With mBEEF, we obtain for ScMnSi (P4/nmm) (remark: doubtful: it includes the strain energy of another functional's geometry) a ΔHf of -0.55 eV per atom.
With PBEsol, we obtain for SrNiTeO₆ (P312) a ΔHf of -1.54 eV per atom.
Calculations on Sr₂MgZn (P4/mmm) with r2SCAN yield a ΔHf of -0.11 eV per atom.
With r²SCAN-L, we obtain for NbSn₂Se₆ (C2/m) (remark: doubtful: it includes the strain energy of another functional's geometry) a ΔHf of -0.53 eV per atom.
With vdW-DF-cx, we obtain for YInSn (P3m1) (remark: doubtful: it includes the strain energy of another functional's geometry) a ΔHf of -0.45 eV per atom.
With BEEF-vdW, we obtain for TiNb5CoNi5 (Imm2) (remark: doubtful: it includes the strain energy of another functional's geometry) a ΔHf of -0.17 eV per atom.
Calculations on ZrNbSn₂Se₈ (Pm) with rev-vdW-DF2 yield a ΔHf of -0.67 eV per atom.
With PBEsol, we obtain for Ru3Rh3Co (R3m) a ΔHf of 0.07 eV per atom.
Calculations on Ti6CuTeSe (P-6) with LDA (remark: doubtful: it includes the strain energy of another functional's geometry) yield a ΔHf of -0.51 eV per atom.
Calculations on Zn2NI (Pnma) with r²SCAN+D3(BJ)-ATM yield a ΔHf of -0.43 eV per atom.
With optB88-vdW, we obtain for a two-dimensional (2D) nanosheet of Hf₄ZrS₄Se₆ (Cm) (1 ML) (remark: doubtful: it includes the strain energy of another functional's geometry) a ΔHf of -1.51 eV per atom.
Calculations on Ti₃TaNb (C2/m) with optB88-vdW (remark: doubtful: it includes the strain energy of another functional's geometry) yield a ΔHf of 0.04 eV per atom.